Computed values

alpha2-trititanium aluminide, Zn_Ti, 1/18 substitution; GGA-PBEsol; substitution energy E_sub: 0.29 eV
rhombohedral ordered Sn0.125Si0.875C [No. 160]; r²SCAN; calculated widest band gap in the vicinity of the Fermi level: 1.007 eV; calculated energy gap between occupied and unoccupied states: 1.007 eV
Na3B20 [P2/m]; HSE06; average DOS within approximately ±0.4 eV of the Fermi level: 0.068 states/eV per atom
WRuCu2 [P4/mmm]; GGA-PBEsol; compression modulus: 248 GPa
orthorhombic TiRu3Al2 [No. 65]; GGA-PBEsol; compression modulus: 225 GPa
hexagonal Ta2CoAl3 [No. 194]; r²SCAN; compression modulus: 187 GPa
ZrPtIn5 [P4/mmm], Pb substituting for In (11-fold site), 1 in 20; r²SCAN; substitution energy E_sub: 0.89 eV
monoclinic FeSeS [No. 14], neutral Se_S, 24-site supercell, all Δμ = 0 relative to the elemental phases; GGA-PBEsol; energy of formation: 0.53 eV
Tl2InTiCl6 [R-3]; r²SCAN; highest spin moment of any atom: 0.872 μB
hexagonal Lu5Ge3O [No. 193], neutral V_O, calculated in a cell of 36 atoms; r²SCAN; average outward relaxation of the first-neighbor shell around the defect: 0.059 Å; largest host-atom relaxation distance: 0.067 Å
ScHfAu4, (010) film, about 9 Å thick ({100} on the underlying tetragonal axes), with Hg for the outermost Au; r²SCAN; average DOS within approximately ±0.2 eV of the Fermi level: 0.504 states/eV per atom
PdNb2Te6, Sn_Nb in a sheet, 1/6 substitution; r²SCAN (remark: doubtful); E_vac − E_F: 4.88 eV